Calculated properties

formula & space group & method & remark & net spin moment [Bohr magnetons per atom] \\
\hline
MoCo2Pt & I-4m2 & DFT-r2SCAN & - & 0.69 \\
IrO3F & P21/c & r2SCAN+rVV10 & the magnetic order is undecided & 0.18 \\
tetragonal Hf3S5 & I4_1/a & r2SCAN+rVV10 & - & 0.00 \\
orthorhombic Y2Si & Pnma & DFT-r2SCAN & - & 0.61 \\
monoclinic GeC & C2/m & r2SCAN+rVV10 & - & 0.00 \\
Al3NbO6 & R-3 & DFT-r2SCAN & the magnetic order is undecided & 0.00 \\
hexagonal YN & P6_3/mmc & DFT-r2SCAN & - & 0.00 \\
BaCoGaN2 & P21/c & DFT-r2SCAN & - & 0.40 \\